Calculated properties

[DFT (r2SCAN)] PdFe₅Pt in Cm (remark: doubtful: it includes the strain energy of another functional's geometry): formation energy referenced to the C2/m phases of PdPt₆ and PdFe₆ = -87.84 meV/atom
[DFT (PBEsol)] PdFePt₅ in Cm (remark: doubtful: the cell and its end members may not have kept one structure): formation energy referenced to the C2/m phases of PdPt₆ and PdFe₆ = -86.56 meV/atom